When tetragonal MnAl$_2$Sn [P4/nmm] is calculated with r²SCAN, the ΔE$_f$ is -0.1 eV/atom. When Cu2Ni3S4 [P321] is calculated with r2SCAN+rVV10, the highest magnetic moment on any atom is 1.20 μB. When trigonal Hf$_2$Ni$_9$Sn [P-3m1] is calculated with GGA-PBEsol, the magnetic moment is 0.0 Bohr magnetons per atom. When monoclinic Cu$_{24}$Fe$_2$O$_{15}$ [C2] is calculated with r2SCAN+U, the cell volume per atom is 13 Å³ per atom. When TiV2O6 [P42/m] is calculated with r2SCAN+U, the mass per unit volume is 4.48 g/cm^3 and the energy above the convex hull of competing phases is 14 meV atom⁻¹. When Ca4IrAlSi2 [I4/mcm] is calculated with r²SCAN, the magnetic moment is 0.0 Bohr magnetons per atom. When La2AlSe5 [Pm] (no spin) is calculated with r2SCAN+rVV10, the ΔE$_f$ is -1.8 eV/atom. We ran diffusion Monte Carlo on cohesion (with LDA's fixed nodes, against r2SCAN) on CsSi [I41/acd] and found that its diffusion Monte Carlo correction to the cohesive energy is -0.03 eV/atom. When CdGa2SnP4 [I-4] is calculated with HSE, the computed E$_{gap}$ is 1.5 eV. We ran r2SCAN+U on orthorhombic Cu$_5$MnO$_4$ [Immm] and found that its ΔE$_f$ is -0.8 eV/atom. We ran r2SCAN+U on orthorhombic Mg$_3$Ti$_4$O$_8$ [Immm] and found that its magnetic moment is 0.0 Bohr magnetons per atom. When tetragonal Zr$_2$MoO$_7$ [P4/mbm] is calculated with r2SCAN+rVV10, the cell volume per atom is 12 Å³ per atom. We ran r²SCAN on LaMoN3 [Pna21] and found that its ΔE$_f$ is -1.1 eV/atom. When tetragonal CuMgSiO$_4$ [P4$_2$/m] is calculated with r2SCAN+U, the ΔE$_f$ is -2.4 eV/atom. We ran r²SCAN on trigonal Mn$_5$P$_2$Te$_2$ [P-3m1] and found that its B$_0$ is 59 GPa. When a monoclinic Na$_5$LiB$_6$O$_{12}$(001) slab [C2] is calculated with r²SCAN, the surface energy γ is 0.6 J/m². We ran HSE06 fit to orders, Monte Carlo on calcite-type FeBO3 [R-3c] (remark: classical, and 377 K with the quantum factor) and found that its Néel temperature from HSE06 energy mapping is 269 K. Experimentally, FeBO3 (R-3c) has a Néel temperature of 75.9 °C, or 349 K (single crystal). When rhombohedral La$_8$Ti$_5$Tc$_3$O$_{28}$ [R-3m] is calculated with r2SCAN+U, the computed E$_{gap}$ is 1.6 eV. We ran r²SCAN on Cu2RuO6 [P-1] and found that its highest magnetic moment on any atom is 0.39 μB and its μ_0M_s is 0.00 T. We ran r2SCAN+rVV10 on tetragonal CrSeI [I4$_1$md] (remark: with spin-orbit coupling) and found that its energy above the convex hull of competing phases is 42 meV atom⁻¹. We ran r²SCAN on hexagonal Cr$_2$GeB [P6$_3$/mmc] and found that its cell volume per atom is 12 Å³ per atom. When orthorhombic Ge$_2$O [Immm] is calculated with r2SCAN+U, the computed E$_{gap}$ is 0.0 eV. We ran r2SCAN+rVV10 on Ag2Hg2GeO5 [I41/amd] and found that its cell volume per atom is 14 Å³ per atom. When monoclinic ordered Na$_{0.5}$Li$_{0.5}$TiHF$_6$ [C2/c] is calculated with G0W0@r2SCAN, the G0W0-corrected r2SCAN minimum direct band gap is 9.39 eV and the direct QP gap minus fundamental QP gap (G_0W_0 from r2SCAN) is 0.00 eV.